Calculated properties

* r-BN (R3m, #160), freestanding sheet, layer number N = 1: DFT (LDA) cleaving energy 0.2 J/m²
* GeBi2Te4 (R3m, #160), freestanding sheet, 2L: rVV10 cleaving energy 0.5 J/m²
* coccinite (HgI2), freestanding sheet, 3L: PBE+D3(BJ) cleaving energy 0.2 J/m²
* Zr2SnPtS8 (C2/m), sheet, 1 layer: PBE+D3(BJ) cleaving energy 0.4 J/m²